Computed values

rhombohedral Cd₄Hg₃S₆Se (space group R3m, rhombohedral) was studied in Stillinger-Weber (force field), where its shear modulus (Hill average) equals 31.90 GPa, its Young's modulus (Hill average) equals 81.63 GPa, its elastic constant C11 equals 107.7 GPa, its elastic constant C12 equals 39.70 GPa, its elastic constant C13 equals 37.11 GPa and its elastic constant C33 equals 111.9 GPa.